First-principles data

wurtzite GaN (space group P63mc), vacancy of Ga next to interstitial H, charge 0, spin 1, about Cs symmetry, nucleus: Ga with 4 N at 1.93 to 1.95 Å, 1.93 Å from the atom with the most spin, mean of 2 alike, the higher in isotropic coupling's size of 2 such
functional: PBEsol on HSE06 geometries
remark: the isotropic part lacks core polarization
⁶⁹Ga isotropic hyperfine coupling: -41.1 MHz
dipolar hyperfine coupling T(⁶⁹Ga) (A∥ = A$_{iso}$ + 2T): -0.90 MHz